r2SCAN on r2SCAN+rVV10 geometries predicts that a surface Ir atom (bonded to 9 Ir, and to C of the adsorbate; 1.1 Å below the adsorbate-free surface's top heavy atom) beside reacted GaEt3 (split into C2H5Ga (on Ir and O), C2H5 (on O) and C2H5 (on Ir)) on Ir(111) surface with a 1/4 ML (2×2) oxygen overlayer in fcc hollow sites (areal coverage of 0.98 per square nanometer) (remark: other products may be lower) has a net Bader charge of the iridium atom in the ground state of 0.08 e and a final-state Bader charge of Ir, including the core-hole charge of -0.10 e.
r2SCAN gives an Ir atom inserted into amorphous W50Si20N30 (initially placed in the largest voids and relaxed, averaged over sites) (remark: a learned potential made the glass) an atoms-in-molecules (AIM) charge on Ir at the saddle of the easiest diffusion jump of -1.11 e, an atomic volume of Ir from Bader analysis, saddle point of the easiest hop of 19.0 Å³, a magnetic moment of Ir at the saddle point of the lowest-barrier hop of 0.0 μB and a distance between Ir and the closest neighboring atom at the saddle point of the lowest-barrier jump of 2.16 Å.
r2SCAN+rVV10 gives isolated Ir atom on defective free-standing ML 1T-HfS2 (one V_S, upper S sublayer) (adatom arriving from the upper side, at its relaxed position) a net atomic charge of Ir from Bader analysis of -0.85 e, a μ_Ir (Hirshfeld) of 0.80 μB, a total spin moment of the cell of 1 μB and a minimum Ir–Hf distance of 2.53 Å.
r2SCAN predicts that an interstitial Ir atom in amorphous hydrogenated silicon carbonitride, a-SiCN:H, containing 39 at.% H (q = +1, average of the lowest-energy sites of the cells) (remark: the glass is a bond-switching model) has a net atomic charge of Ir from Bader analysis of -0.51 e and a total spin moment of the cell of 0 μB.
r2SCAN on r2SCAN+rVV10 geometries predicts that an Ir atom (bonded to 9 C) of gaseous (1,3-cyclohexadiene)(methylcyclopentadienyl)iridium (Ir(MeCp)(chd)) (in the isolated-molecule limit) has a net Bader charge of the iridium atom in the ground state of 0.50 e and a final-state Bader charge of Ir, including the core-hole charge of 0.43 e.
r2SCAN gives Ir on Ta's site at the coherent twin boundary on (112) in Ta (space group Im-3m) (after sliding sideways from the ideal structure) a Q_Bader(Ir), site nearest the fault plane of -1.93 e, a d_NN(Ir), site closest to fault plane of 2.774 Å, a Bader charge on Ir in the bulk-like region far from the fault of -1.98 e, a distance between Ir and its closest neighboring atom, far from the fault of 2.815 Å and a relaxation volume far from the fault of -5.6 Å³.
r2SCAN gives one extra Ir atom in 7% F fluorosilicate glass (SiOF) (q = -1, average of the lowest-energy sites of the cells) (remark: the glass is a bond-switching model) a net atomic charge of Ir from Bader analysis of -0.74 e and a total spin moment of the cell of 0 μB.
r2SCAN gives an Ir atom inserted into amorphous Ti38B25N37 (initially placed in the largest voids and relaxed, averaged over sites) (remark: a learned potential made the glass) a Bader charge of Ir at its equilibrium site of -0.76 e, a Bader volume of Ir at rest of 19.7 Å³, an atomic magnetic moment of Ir at a local energy minimum of 0.0 μB and a minimum interatomic distance to Ir at its resting site of 2.09 Å.
r2SCAN gives an Ir atom inserted into amorphous Ru50Ta50 (initially placed in the largest voids and relaxed, averaged over sites) (remark: a learned potential made the glass) a Bader charge of Ir at its equilibrium site of -1.28 e, a Bader volume of Ir at rest of 19.0 Å³, an atomic magnetic moment of Ir at a local energy minimum of 0.0 μB and a minimum interatomic distance to Ir at its resting site of 2.52 Å.
r2SCAN predicts that an extra Ir atom in amorphous Si3N4 (charge +1, mean over cells' lowest sites) (remark: a learned potential made the glass; the guest binds to a flaw of the glass in some cells) has a net atomic charge of Ir from Bader analysis of 0.10 e and a total spin moment of the cell of 0.5 μB.
r2SCAN gives Ir replacing Pt at the coherent twin interface with (111) twin plane in Pt (space group Fm-3m, cubic) a Q_Bader(Ir), site nearest the fault plane of 0.17 e, a d_NN(Ir), site closest to fault plane of 2.766 Å, a Bader charge on Ir in the bulk-like region far from the fault of 0.19 e, a distance between Ir and its closest neighboring atom, far from the fault of 2.762 Å and a relaxation volume far from the fault of -1.1 Å³.
r2SCAN+rVV10 predicts that one Ir atom on free-standing monolayer 1H-MoS2 with a 21.8° tilt boundary of pentagons and heptagons, with Mo-Mo bonds (where it lands) has a net atomic charge of Ir from Bader analysis of -0.19 e, a minimum Ir–S distance of 2.33 Å and a minimum Ir–Mo distance of 2.50 Å.